Simulation summary

Crystal & Symmetry & Case & Functional & Binding energy of one added C atom [eV] & Volume that one added C atom takes up [Å³] & Change of the cell's net moment with one C atom added [μB] \\
\hline
ThFeAsN & P4/nmm & interstitial C & r²SCAN & -2.04 & 4.0 & 0.00 \\
NbIrGe & Pnma & C$_{\mathrm{i}}$ & r²SCAN & -1.92 & 6.4 & 0.00 \\
Zr$_{3}$O & R32 & C$_{\mathrm{i}}$ & r²SCAN & 1.78 & 3.2 & 0.00 \\
MnFe$_{5}$ & Amm2 & C$_{\mathrm{i}}$ & r²SCAN & -0.19 & 3.9 & -2 \\